rhombohedral Rb$_{2}$Rh$_{3}$Pb$_{5}$ (R$\bar{3}$m, #166) by GGA-PBE => net spin moment 0.00 μB per atom